When the gas-phase reaction SiMe3(OEt) + H2O → SiMe2(OH)(OEt) + CH4 is calculated with CCSD(T)//PBE0-D3(BJ) (remark: not checked against measurements; the barrier from the reactants' complex may be much higher), the ΔH‡ (298 K), one step, relative to separated reactants is 187.0 kJ mol⁻¹.
When the gas-phase ion-pair formation e⁻ + SeH(iPr) → SeH⁻ + iPr⁺ + e⁻ is calculated with PBE0-D3(BJ)//ωB97X-D3(BJ) (remark: not checked against measurements), the minimum energy thermochemically required for the reaction at 0 K is 7.78 eV.